{"compound": "tetragonal Cu4Ti3", "space_group": "No. 139", "system": "under uniaxial strain of -0.8% in the [001] direction", "method": "SevenNet-l3i5 (machine-learned potential)", "strain energy [meV atom⁻¹]": 0.360, "stress along the uniaxial loading direction (positive for tension) [GPa]": -1.050}
{"compound": "tetragonal Ge2O7Sr3", "space_group": "No. 139", "system": "under uniaxial strain of -1.5% in the [110] direction", "method": "rigid-ion Morse (force field)", "strain energy [meV atom⁻¹]": 2.189, "stress along the uniaxial loading direction (positive for tension) [GPa]": -3.853}
{"compound": "triclinic CaO10SrTi4", "space_group": "No. 1", "system": "(100) biaxial strain, ε = -1%", "method": "DFT (r2SCAN)", "strain energy [meV atom⁻¹]": 1.845, "average in-plane stress (tensile positive) [GPa]": -1.987}
{"compound": "B2 MnNi", "space_group": "No. 221", "system": "under uniaxial strain of +1% in the [001] direction", "method": "MEAM (force field)", "strain energy [meV atom⁻¹]": -0.515, "stress along the uniaxial loading direction (positive for tension) [GPa]": -1.498}